{"formula": "dried amorphous SiO2 with 1.4 × 10¹⁴ free OH/cm² and strained, exposed surface Si", "case": "inhibitor layer of (dimethylamino)trimethylsilane (bound by SiMe3(NMe2) → SiC3H9* + C2H6N*, opening a bond of the surface), 1.45 nm² cell", "xc": "optB88-vdW//r²SCAN+rVV10", "remark": "r2SCAN+rVV10 missed its lab check on layers' densities and losses; one more molecule would fit; one patch of a glass that a learned potential made; the slab has a lower form", "saturation coverage, until sites run out or further molecules gain over 1.0 eV less than the first [molecules per nm²]": 0.7}